formula, symmetry, system, method, remark, surface energy per unit area [J/m²]
marcasite FeTe2, Pnnm, "(010) surface, 15.4 Å film", PW91, doubtful: it includes the strain energy of another functional's geometry, 0.99
Ga2Ge2O7, C2/c, "(001) slab, d_slab = 13.9 Å", GGA-PBE, -, 0.83